87R-SiC (R3m), +1.5% uniaxial strain along [1-100], other dimensions held; MACE-MPA-0 (machine-learned potential); strain energy: 3.324 meV/atom; applied uniaxial stress (σ > 0 for tension): 6.701 GPa
Nb2FeIr2CoAl2 (P-4m2, No. 115); HSE06; magnetic moment: 0.6 μB per atom
Sc3Co4Zn (R-3m); r2SCAN; calculated electronic band gap: 0.0 eV
CsReCl6 (R-3m, No. 166), at 3 GPa; MACE-MPA-0 (machine-learned potential); mean atomic volume: 28 Å^3/atom
Mg2NiCd (Fm-3m, No. 225), at the lattice parameters of Mg2NiCu; AM05; N(E) within ~0.2 eV of EF: 0.347 states/eV per atom; average vF: 9.109 10⁵ m/s; largest single-site spin moment (m_max): 0.000 μ_B
HfSeHBr (R3m, No. 160); RPA@r²SCAN; heat of formation: -1.2 eV per atom
PtNiGeSi (P4mm); PBEsol (remark: without LO-TO splitting); highest optical phonon frequency at Γ: 393 cm-1
rock salt SnSe, starting from the halite prototype; r²SCAN+rVV10; Debye temperature ΘD from the average sound velocity: 257.9 K; vs experimental value: SnSe (phase not stated): Debye temperature = 210 K (80 K)
Ti2Cr2C3 (R3m, No. 160); MACE-MPA-0 (machine-learned potential); mean atomic volume: 10 Å^3/atom
Na2HgSnSe4 (I-42m, No. 121); HLE16; electron effective mass m*: 0.52 m_e
ZnInAsSe (R3m), +3% biaxial strain in the (0001) plane; r2SCAN; median ħω of optical transitions: 4.118 eV; strain energy: 16.43 meV/atom; mean in-plane stress σ∥ (positive = tensile): 3.305 GPa
ordered Sc0.5In0.5N (R-3m, No. 166); LDA (remark: doubtful: it includes the strain energy of another functional's geometry); heat of formation: -1.1 eV per atom
Nb10Mo (C2/m, No. 12); r2SCAN; min. Mo–1NN distance: 2.764 angstrom; longest center-to-vertex distance in the Mo coordination polyhedron: 2.846 angstrom
CaCoNiSn2 (I-4m2, No. 119); LDA; calculated electronic band gap: 0.0 eV
cubic perovskite CsPbCl3; PBEsol; calculated minimum direct band gap: 1.844 eV
Pt4Cu3 (I4/mmm, No. 139); r2SCAN; elastic constant C33: 240.9 GPa; elastic constant C44: 95.43 GPa; Hill-averaged Poisson ratio: 0.356; polycrystalline longitudinal sound velocity: 4.327 km/s; shear sound speed (polycrystalline): 2.046 km/s; Debye temperature ΘD from the average sound velocity: 286.5 K